Computed values

crystal	symmetry	case	functional	result
cubic W7Nb	Pm-3, cubic	-	DFT (PBEsol)	energy of formation 0.1 eV/atom
GaAl3N4	P-4m2	+1% uniaxial strain along [001]	DFT (PBEsol)	bulk modulus 196 GPa